Relaxed structures from a DFT study of In on Ge's site at the Lomer edge dislocation in Ge (Fd-3m)

They can include metastable forms and reference structures, such as a clean host or a free molecule. Learned potentials proposed many of the starting structures, and made any amorphous part.

The defect in the dipole's cell (Ge559In), relaxed in r2SCAN:
560
Lattice="19.962 -20.1924 -2.0262 19.9653 20.1924 1.9898 0 0 16.0607" pbc="T T T"
Ge 20.054 -18.034 -0.019
Ge 22.157 -16.591 -0.022
Ge 18.183 -16.538 -0.015
Ge 20.499 -12.268 -0.02
Ge 24.506 -12.271 -0.025
Ge 16.595 -12.209 -0.016
Ge 12.661 -12.085 -0.013
Ge 10.646 -10.765 -0.01
Ge 14.668 -10.765 -0.015
Ge 18.568 -10.791 -0.018
Ge 22.506 -10.817 -0.024
Ge 26.571 -10.845 -0.027
Ge 8.642 -6.777 -0.007
Ge 12.64 -6.775 -0.012
Ge 16.52 -6.609 -0.016
Ge 20.399 -6.488 -0.021
Ge 24.437 -6.442 -0.026
Ge 28.567 -6.316 -0.003
Ge 32.654 -6.317 -0.006
Ge 10.64 -5.481 -0.009
Ge 6.776 -5.271 -0.007
Ge 14.508 -5.269 -0.012
Ge 18.358 -5.056 -0.019
Ge 22.339 -5.028 -0.024
Ge 26.408 -4.945 -0.032
Ge 34.811 -4.947 -0.038
Ge 30.609 -4.817 0.012
Ge 9.394 -1.317 -0.009
Ge 11.886 -1.317 -0.008
Ge 5.638 -0.825 -0.003
Ge 15.644 -0.824 -0.015
Ge 1.611 -0.745 -0.001
Ge 19.677 -0.744 -0.018
Ge 23.718 -0.685 -0.022
Ge 37.504 -0.686 -0.036
Ge 27.777 -0.524 -0.023
Ge 33.448 -0.525 -0.031
Ge 19.683 -19.443 1.988
Ge 22.34 -15.158 1.986
Ge 18.367 -15.125 1.992
Ge 20.403 -13.693 1.988
Ge 24.427 -13.738 1.983
Ge 16.524 -13.579 1.992
Ge 10.642 -9.428 1.997
Ge 14.666 -9.424 1.992
Ge 18.567 -9.396 1.99
Ge 22.508 -9.364 1.983
Ge 26.569 -9.352 1.99
Ge 30.609 -9.335 1.982
Ge 8.627 -8.108 2.001
Ge 12.659 -8.106 1.996
Ge 16.594 -7.98 1.992
Ge 20.495 -7.916 1.987
Ge 24.507 -7.914 1.981
Ge 28.571 -7.839 1.986
Ge 10.64 -4.179 1.998
Ge 6.865 -3.909 2
Ge 14.417 -3.908 1.995
Ge 18.169 -3.639 1.988
Ge 22.156 -3.594 1.984
Ge 26.273 -3.487 1.978
Ge 34.95 -3.491 1.973
Ge 30.613 -3.268 1.989
Ge 8.867 -2.605 1.998
Ge 12.414 -2.606 2
Ge 5.189 -2.223 2.004
Ge 16.094 -2.22 1.993
Ge 20.049 -2.152 1.989
Ge 24.073 -2.105 1.984
Ge 37.148 -2.107 1.97
Ge 28.242 -1.962 1.971
Ge 32.981 -1.963 1.963
Ge 8.275 1.968 2.001
Ge 13.009 1.968 1.995
Ge 4.11 2.111 2.005
Ge 17.177 2.11 1.992
Ge 21.2 2.156 1.989
Ge 25.141 2.235 1.994
Ge 36.083 2.237 1.981
Ge 28.842 2.606 1.973
Ge 32.385 2.605 1.974
Ge 10.641 3.239 1.998
Ge 6.305 3.495 2.001
Ge 14.98 3.493 1.996
Ge 19.095 3.598 1.993
Ge 23.074 3.651 1.995
Ge 26.837 3.907 1.982
Ge 34.389 3.908 1.976
Ge 30.614 4.181 1.98
Ge 8.622 7.829 1.999
Ge 12.668 7.828 1.997
Ge 16.747 7.918 1.994
Ge 20.755 7.92 1.991
Ge 24.659 7.98 1.985
Ge 28.594 8.105 1.982
Ge 10.645 9.339 1.997
Ge 14.681 9.345 1.995
Ge 18.746 9.371 1.993
Ge 22.686 9.398 1.987
Ge 26.587 9.424 1.985
Ge 24.729 13.58 1.985
Ge 16.82 13.746 1.993
Ge 20.854 13.7 1.991
Ge 22.894 15.132 1.988
Ge 18.916 15.161 1.989
Ge 20.05 -18.036 3.996
Ge 22.154 -16.593 3.992
Ge 18.175 -16.546 3.995
Ge 20.5 -12.266 3.995
Ge 24.502 -12.276 3.994
Ge 16.595 -12.208 3.999
Ge 12.661 -12.084 4.002
Ge 26.566 -10.854 3.993
Ge 10.646 -10.765 4.006
Ge 14.668 -10.764 4
Ge 18.567 -10.791 3.998
Ge 22.506 -10.816 3.992
Ge 8.642 -6.777 4.008
Ge 12.64 -6.775 4.003
Ge 16.521 -6.609 4
Ge 20.4 -6.488 3.993
Ge 24.434 -6.447 3.99
Ge 28.562 -6.306 3.987
Ge 32.659 -6.309 3.984
Ge 10.64 -5.481 4.006
Ge 6.775 -5.271 4.008
Ge 14.508 -5.269 4.003
Ge 18.359 -5.056 3.996
Ge 22.341 -5.029 3.992
Ge 34.814 -4.953 3.981
Ge 26.405 -4.95 3.987
Ge 30.61 -4.766 4.001
Ge 9.394 -1.317 4.006
Ge 11.887 -1.317 4.007
Ge 5.634 -0.826 4.011
Ge 15.647 -0.824 3.999
Ge 1.605 -0.747 4.013
Ge 19.683 -0.746 3.996
Ge 23.728 -0.689 3.992
Ge 37.494 -0.69 3.978
Ge 27.834 -0.552 3.983
Ge 33.391 -0.553 3.976
Ge 7.863 0.551 4.009
Ge 13.419 0.551 4.003
Ge 3.76 0.692 4.012
Ge 17.525 0.692 4
Ge 21.571 0.749 3.996
Ge 25.606 0.83 3.993
Ge 35.62 0.83 3.98
Ge 29.366 1.318 3.983
Ge 31.861 1.318 3.984
Ge 10.643 4.775 4.006
Ge 6.438 4.957 4.009
Ge 14.85 4.955 4.003
Ge 18.912 5.032 4
Ge 22.888 5.063 4
Ge 26.745 5.269 3.989
Ge 34.478 5.27 3.983
Ge 30.613 5.481 3.987
Ge 8.593 6.309 4.006
Ge 12.693 6.308 4.004
Ge 16.822 6.451 4.002
Ge 20.851 6.495 4.001
Ge 24.732 6.61 3.993
Ge 28.614 6.776 3.991
Ge 32.612 6.777 3.985
Ge 14.687 10.838 4.012
Ge 18.747 10.824 4.001
Ge 22.686 10.792 3.995
Ge 26.585 10.765 3.992
Ge 24.659 12.209 3.993
Ge 16.747 12.275 4
Ge 20.758 12.272 3.997
Ge 12.683 12.352 4.009
Ge 23.08 16.55 3.996
Ge 19.099 16.595 3.998
Ge 21.205 18.038 3.995
Ge 19.684 -19.443 6.004
Ge 22.337 -15.161 6.001
Ge 18.366 -15.125 6
Ge 20.402 -13.694 6
Ge 24.423 -13.745 5.998
Ge 16.524 -13.58 6.007
Ge 10.642 -9.428 6.013
Ge 14.666 -9.424 6.008
Ge 18.567 -9.396 6.005
Ge 22.508 -9.365 6
Ge 26.573 -9.344 5.997
Ge 30.609 -9.333 5.994
Ge 8.627 -8.108 6.016
Ge 12.659 -8.106 6.011
Ge 16.594 -7.98 6.008
Ge 20.496 -7.916 6.002
Ge 24.507 -7.914 5.998
Ge 28.582 -7.823 5.996
Ge 10.64 -4.179 6.014
Ge 6.864 -3.909 6.016
Ge 14.417 -3.908 6.011
Ge 18.171 -3.639 6.003
Ge 22.159 -3.595 6
Ge 26.276 -3.489 5.997
Ge 34.947 -3.492 5.991
Ge 30.613 -3.239 5.994
Ge 8.867 -2.605 6.013
Ge 12.414 -2.606 6.015
Ge 5.187 -2.223 6.019
Ge 16.096 -2.22 6.008
Ge 20.051 -2.153 6.005
Ge 24.076 -2.105 6.001
Ge 37.144 -2.107 5.987
Ge 28.245 -1.961 5.997
Ge 32.978 -1.962 5.99
Ge 8.274 1.967 6.016
Ge 13.01 1.967 6.01
Ge 4.107 2.11 6.02
Ge 17.18 2.109 6.007
Ge 21.203 2.155 6.003
Ge 25.157 2.223 6.001
Ge 36.067 2.224 5.988
Ge 28.84 2.604 5.993
Ge 32.387 2.604 5.994
Ge 10.641 3.237 6.013
Ge 6.303 3.494 6.016
Ge 14.981 3.491 6.011
Ge 19.098 3.597 6.007
Ge 23.082 3.643 6.005
Ge 26.838 3.908 5.997
Ge 34.388 3.91 5.991
Ge 30.614 4.178 5.994
Ge 8.621 7.826 6.016
Ge 12.669 7.825 6.014
Ge 16.75 7.913 6.013
Ge 20.754 7.922 6.006
Ge 24.659 7.98 6.001
Ge 28.594 8.107 5.997
Ge 10.645 9.335 6.013
Ge 14.685 9.336 6.015
Ge 18.746 9.372 6.008
Ge 22.686 9.398 6.003
Ge 26.587 9.425 6
Ge 24.729 13.58 6
Ge 16.823 13.741 6.009
Ge 20.853 13.7 6.006
Ge 22.892 15.132 6.003
Ge 18.914 15.16 6.005
Ge 20.053 -18.035 8.012
Ge 22.155 -16.593 8.009
Ge 18.183 -16.539 8.006
Ge 20.498 -12.269 8.01
Ge 24.501 -12.277 8.003
Ge 16.595 -12.209 8.014
Ge 12.661 -12.085 8.017
Ge 26.566 -10.855 7.999
Ge 10.646 -10.765 8.021
Ge 14.668 -10.765 8.015
Ge 18.567 -10.791 8.013
Ge 22.505 -10.818 8.007
Ge 8.642 -6.777 8.023
Ge 12.64 -6.775 8.018
Ge 16.521 -6.609 8.015
Ge 20.4 -6.488 8.009
Ge 24.434 -6.447 8.006
Ge 28.562 -6.307 8.004
Ge 32.658 -6.308 8.002
Ge 10.64 -5.481 8.021
Ge 6.775 -5.271 8.023
Ge 14.508 -5.269 8.019
Ge 18.359 -5.056 8.012
Ge 22.341 -5.029 8.009
Ge 34.814 -4.952 8.001
Ge 26.405 -4.95 8.007
Ge 30.61 -4.766 7.988
Ge 9.394 -1.317 8.021
Ge 11.887 -1.317 8.022
Ge 5.634 -0.826 8.027
Ge 15.647 -0.824 8.015
Ge 1.605 -0.747 8.028
Ge 19.683 -0.746 8.012
Ge 23.728 -0.689 8.009
Ge 37.494 -0.69 7.995
Ge 27.834 -0.552 8.012
Ge 33.392 -0.552 8.004
Ge 7.863 0.551 8.024
Ge 13.419 0.551 8.018
Ge 3.76 0.692 8.027
Ge 17.525 0.692 8.015
Ge 21.571 0.749 8.012
Ge 25.606 0.829 8.009
Ge 35.62 0.83 7.996
Ge 29.366 1.318 8.003
Ge 31.861 1.318 8.004
Ge 10.643 4.772 8.021
Ge 6.437 4.955 8.024
Ge 14.85 4.953 8.018
Ge 18.915 5.029 8.015
Ge 22.889 5.063 8.009
Ge 26.746 5.269 8.005
Ge 34.478 5.27 8
Ge 30.613 5.481 8.001
Ge 8.593 6.306 8.021
Ge 12.693 6.304 8.02
Ge 16.826 6.445 8.017
Ge 20.851 6.494 8.013
Ge 24.733 6.609 8.008
Ge 28.613 6.775 8.004
Ge 32.612 6.777 7.999
Ge 14.682 10.846 8.019
Ge 18.747 10.823 8.016
Ge 22.685 10.792 8.01
Ge 26.585 10.765 8.008
Ge 24.658 12.209 8.008
Ge 16.748 12.275 8.017
Ge 20.757 12.272 8.013
Ge 12.672 12.368 8.019
Ge 23.079 16.55 8.012
Ge 19.097 16.594 8.014
Ge 21.202 18.038 8.01
Ge 19.69 -19.443 10.019
Ge 22.34 -15.158 10.016
Ge 18.366 -15.127 10.019
Ge 20.402 -13.695 10.017
Ge 24.427 -13.738 10.013
Ge 16.525 -13.58 10.022
Ge 10.642 -9.429 10.028
Ge 14.665 -9.425 10.022
Ge 18.567 -9.397 10.02
Ge 22.507 -9.365 10.014
Ge 26.568 -9.353 10.003
Ge 30.608 -9.335 10.007
Ge 8.627 -8.109 10.031
Ge 12.659 -8.107 10.026
Ge 16.593 -7.98 10.022
Ge 20.495 -7.916 10.017
Ge 24.506 -7.914 10.015
Ge 28.57 -7.839 10.005
Ge 10.64 -4.179 10.029
Ge 6.865 -3.909 10.031
Ge 14.417 -3.908 10.026
Ge 18.169 -3.639 10.018
Ge 22.156 -3.594 10.016
Ge 26.272 -3.487 10.015
Ge 34.951 -3.49 10.01
Ge 30.614 -3.268 10
Ge 8.867 -2.605 10.028
Ge 12.414 -2.606 10.03
Ge 5.189 -2.222 10.034
Ge 16.094 -2.22 10.023
Ge 20.049 -2.152 10.021
Ge 24.073 -2.105 10.018
Ge 37.148 -2.106 10.004
Ge 28.242 -1.963 10.024
Ge 32.982 -1.963 10.017
Ge 8.275 1.967 10.032
Ge 13.009 1.967 10.026
Ge 4.109 2.11 10.035
Ge 17.178 2.109 10.022
Ge 21.2 2.156 10.019
Ge 25.141 2.235 10.007
Ge 36.082 2.237 9.995
Ge 28.842 2.605 10.013
Ge 32.385 2.605 10.014
Ge 10.64 3.238 10.029
Ge 6.304 3.494 10.031
Ge 14.98 3.491 10.026
Ge 19.096 3.597 10.024
Ge 23.074 3.65 10.016
Ge 26.837 3.907 10.012
Ge 34.389 3.908 10.006
Ge 30.614 4.181 10.009
Ge 8.621 7.825 10.028
Ge 12.669 7.824 10.026
Ge 16.751 7.912 10.022
Ge 20.756 7.92 10.021
Ge 24.659 7.979 10.015
Ge 28.594 8.105 10.012
Ge 10.645 9.335 10.028
Ge 14.686 9.335 10.021
Ge 18.747 9.37 10.024
Ge 22.686 9.397 10.017
Ge 26.587 9.424 10.015
Ge 24.729 13.58 10.015
Ge 16.823 13.741 10.025
Ge 20.853 13.7 10.021
Ge 22.892 15.132 10.019
Ge 18.914 15.16 10.022
Ge 20.054 -18.034 12.027
Ge 22.156 -16.591 12.023
Ge 18.178 -16.543 12.026
Ge 20.499 -12.268 12.025
Ge 24.506 -12.271 12.021
Ge 16.595 -12.209 12.03
Ge 12.662 -12.085 12.032
Ge 10.645 -10.766 12.036
Ge 14.668 -10.765 12.03
Ge 18.568 -10.791 12.028
Ge 22.506 -10.817 12.022
Ge 26.57 -10.845 12.02
Ge 8.642 -6.777 12.038
Ge 12.64 -6.776 12.033
Ge 16.52 -6.609 12.029
Ge 20.399 -6.488 12.023
Ge 24.437 -6.443 12.021
Ge 28.567 -6.315 11.993
Ge 32.653 -6.317 11.99
Ge 10.64 -5.481 12.037
Ge 6.776 -5.271 12.038
Ge 14.508 -5.269 12.034
Ge 18.358 -5.056 12.027
Ge 22.339 -5.028 12.025
Ge 26.408 -4.946 12.026
Ge 34.811 -4.948 12.021
Ge 30.61 -4.817 11.976
Ge 9.394 -1.317 12.036
Ge 11.886 -1.317 12.037
Ge 5.637 -0.825 12.042
Ge 15.644 -0.824 12.03
Ge 1.611 -0.745 12.043
Ge 19.677 -0.744 12.027
Ge 23.718 -0.685 12.024
Ge 37.504 -0.686 12.01
Ge 27.778 -0.524 12.018
Ge 33.449 -0.524 12.01
Ge 7.864 0.552 12.04
Ge 13.417 0.552 12.033
Ge 3.764 0.693 12.043
Ge 17.522 0.693 12.03
Ge 21.564 0.749 12.027
Ge 25.583 0.848 12.009
Ge 35.643 0.849 11.996
Ge 29.363 1.307 12.017
Ge 31.865 1.307 12.018
Ge 10.643 4.775 12.036
Ge 6.438 4.957 12.039
Ge 14.849 4.955 12.033
Ge 18.912 5.032 12.03
Ge 22.889 5.061 12.027
Ge 26.744 5.267 12.02
Ge 34.479 5.269 12.015
Ge 30.613 5.481 12.017
Ge 8.593 6.309 12.037
Ge 12.693 6.308 12.035
Ge 16.822 6.451 12.033
Ge 20.852 6.493 12.029
Ge 24.732 6.609 12.024
Ge 28.613 6.774 12.02
Ge 32.613 6.776 12.015
Ge 14.687 10.837 12.025
Ge 18.747 10.823 12.031
Ge 22.686 10.792 12.025
Ge 26.585 10.764 12.022
Ge 24.659 12.209 12.023
Ge 16.747 12.275 12.034
Ge 20.758 12.272 12.028
Ge 12.684 12.351 12.028
Ge 23.08 16.55 12.027
Ge 19.099 16.595 12.031
Ge 21.205 18.038 12.026
Ge 19.69 -19.443 14.034
Ge 22.34 -15.157 14.031
Ge 18.366 -15.127 14.034
Ge 20.402 -13.695 14.032
Ge 24.427 -13.738 14.028
Ge 16.525 -13.58 14.037
Ge 10.642 -9.429 14.043
Ge 14.666 -9.425 14.038
Ge 18.568 -9.396 14.035
Ge 22.509 -9.363 14.03
Ge 26.58 -9.337 14.027
Ge 30.609 -9.328 14.025
Ge 8.627 -8.108 14.046
Ge 12.659 -8.107 14.041
Ge 16.594 -7.98 14.038
Ge 20.496 -7.915 14.032
Ge 24.508 -7.913 14.028
Ge 28.586 -7.813 14.025
Ge 10.64 -4.179 14.044
Ge 6.867 -3.909 14.046
Ge 14.415 -3.908 14.041
Ge 18.162 -3.638 14.033
Ge 22.138 -3.592 14.03
Ge 26.243 -3.464 14.027
Ge 34.979 -3.466 14.022
In 30.614 -3.13 14.025
Ge 8.868 -2.605 14.044
Ge 12.413 -2.606 14.045
Ge 5.193 -2.222 14.049
Ge 16.09 -2.22 14.038
Ge 20.038 -2.152 14.035
Ge 24.05 -2.109 14.031
Ge 37.17 -2.111 14.017
Ge 28.155 -1.9 14.028
Ge 33.069 -1.9 14.02
Ge 8.275 1.968 14.047
Ge 13.009 1.968 14.041
Ge 17.177 2.11 14.037
Ge 21.2 2.157 14.034
Ge 25.148 2.229 14.031
Ge 36.076 2.23 14.018
Ge 28.843 2.602 14.023
Ge 32.384 2.602 14.025
Ge 10.641 3.239 14.044
Ge 6.305 3.495 14.046
Ge 14.98 3.492 14.042
Ge 19.095 3.598 14.039
Ge 23.079 3.646 14.036
Ge 26.838 3.905 14.028
Ge 34.388 3.906 14.022
Ge 30.614 4.179 14.025
Ge 8.622 7.829 14.044
Ge 12.668 7.828 14.042
Ge 16.747 7.918 14.041
Ge 20.755 7.92 14.036
Ge 24.658 7.98 14.031
Ge 28.593 8.105 14.027
Ge 10.645 9.34 14.044
Ge 14.681 9.345 14.042
Ge 18.746 9.371 14.039
Ge 22.686 9.398 14.033
Ge 26.587 9.424 14.031
Ge 24.729 13.58 14.03
Ge 16.82 13.746 14.041
Ge 20.854 13.7 14.036
Ge 22.894 15.132 14.034
Ge 18.916 15.161 14.038
Ge 4.11 2.111 14.05
Ge 13.417 0.552 16.049
Ge 17.521 0.693 16.046
Ge 21.565 0.749 16.043
Ge 35.643 0.849 16.041
Ge 29.362 1.306 16.03
Ge 31.865 1.306 16.031
Ge 14.849 4.956 16.049
Ge 18.912 5.032 16.045
Ge 22.889 5.061 16.042
Ge 26.744 5.268 16.034
Ge 34.479 5.269 16.029
Ge 30.613 5.481 16.031
Ge 16.822 6.451 16.048
Ge 20.852 6.493 16.045
Ge 24.732 6.609 16.039
Ge 28.613 6.774 16.036
Ge 32.613 6.776 16.03
Ge 18.746 10.824 16.047
Ge 22.685 10.792 16.04
Ge 26.585 10.764 16.038
Ge 14.676 10.853 16.049
Ge 24.659 12.209 16.038
Ge 16.746 12.276 16.047
Ge 20.757 12.273 16.043
Ge 12.668 12.378 16.049
Ge 19.117 16.597 16.045
Ge 23.087 16.55 16.042
Ge 21.216 18.039 16.041
Ge 7.864 0.552 16.055
Ge 3.764 0.693 16.058
Ge 25.583 0.848 16.054
Ge 10.643 4.776 16.051
Ge 6.439 4.958 16.054
Ge 8.593 6.31 16.052
Ge 12.693 6.309 16.05
